Calculated properties

Calculations on an O atom (bonded to 1 Ga and 3 Zn at 1.92 to 2.13 Å) in a-InGaZnO₄ cooled at a rate of 270 × 10¹² K/s (defect-free, melt-quenched sample 5) with r²SCAN (remark: such values missed their lab check; a learned potential made the glass) yield a quadrupole coupling C_Q of ¹⁷O of 1.23 MHz and a field-gradient asymmetry η of 0.51.